DD-r2SCAN gives Se on Si's site next to interstitial H in diamond cubic Si (space group Fd-3m) (net spin 0 μB at charge +1 and 1 μB at charge 0) (remark: depends on the cell's size; such barriers missed their lab check, and real ones can be far lower) a Marcus capture barrier (electron capture at charge +1) of 0.03 eV.
HISS predicts that a Co dopant on a Hf site (CoHf) in monoclinic hafnia (total spin moment of 4 μB in the -1 charge state and 3 μB in the -2 charge state) (remark: such barriers missed their lab check, and real ones can be far lower) has a Marcus capture barrier (electron capture at charge -1) of 2.20 eV.